formula	case	functional	remark	energy cost of releasing the etch product from the surface into the gas phase [eV]
ZrF4 (β polymorph), (100) surface	reaction ZrBr4* → Zr vacancy + ZrBr4(g) at a top Zr atom (originally bonded to 6 F), 1.54 nm² cell	ωB97M-V//r²SCAN+rVV10	not checked against measurements; a state may be metastable	2.09
AlF3 (amorphous)	reaction Al(NMe2)3* → Al vacancy + Al(NMe2)3(g) at a top Al atom (originally bonded to 5 F), 1.39 nm² cell	rev-vdW-DF2//r²SCAN+rVV10	not checked against measurements; one site of one small amorphous model	3.74
Al2O3(0001) (α phase, bare surface)	reaction AlCl3(CO)* + 3 H* (on O) → Al vacancy holding 3 H + AlCl3(CO)(g) at a top Al atom (originally bonded to 3 O), 1.37 nm² cell	RPBE//r²SCAN+rVV10	not checked against measurements; a state may be metastable	1.82
clean In2O3(111) surface of the bixbyite phase	reaction InCl3(TMEDA)* + 3 H* (on O) → In vacancy holding 3 H + InCl3(TMEDA)(g) (TMEDA = tetramethylethylenediamine) at a top In atom (originally bonded to 5 O), 1.78 nm² cell	RPBE//r²SCAN+rVV10	not checked against measurements; a state may be metastable; the last uptake includes an O atom's return to its site	0.60
NiCl2(10-14) with a single NiCl2 unit added	reaction Ni(acac)2* → Ni(acac)2(g) at the added Ni atom (originally bonded to 4 Cl), 1.44 nm² cell	rev-vdW-DF2//r²SCAN+rVV10	not checked against measurements; another spin state is close in energy; its electronic state is in doubt	0.76
fluorinated monoclinic HfO2(-111), with 18.3 F per nm²	reaction Hf(OCH3)* + 3 F* → Hf vacancy + HfF3(OCH3)(g) at a top Hf atom (originally bonded to already come out onto the surface, 6.3 Å from its site, and has 6 F), in a rebuilt form of the surface, 1.31 nm² cell	r²SCAN+rVV10	not checked against measurements; includes a rearrangement of the surface; the surface has many rebuilt forms, and lower ones may exist; the surface is metastable, as it has a lower form	3.21
clean w-ZnO(10-10)	reaction ZnCl2(CH3CN)* + 2 H* (on O) → Zn vacancy holding 2 H + ZnCl2(CH3CN)(g) at a top Zn atom (originally bonded to 3 O), 1.34 nm² cell	ωB97M-V//r²SCAN+rVV10	not checked against measurements; a state may be metastable	3.20
HfF4 (amorphous)	reaction Hf(HCOO)4* → Hf vacancy + Hf(HCOO)4(g) at a top Hf atom (originally bonded to 6 F), 1.39 nm² cell	rev-vdW-DF2//r²SCAN+rVV10	not checked against measurements; one site of one small amorphous model	3.30
(110) MgF2 surface	reaction Mg(NH3)* + 2 F* → Mg vacancy + MgF2(NH3)(g) at a top Mg atom (originally bonded to 5 F), 1.58 nm² cell	HSE06-D3(BJ)//r²SCAN+rVV10	not checked against measurements	6.07